SevenNet-l3i5 (machine-learned potential) predicts that a neutral Br vacancy (V$_{Br}$) in PbSbO$_{2}$Br in I4mm (25-atom supercell, referenced to the pure elements) has a defect formation energy of 1.7 eV.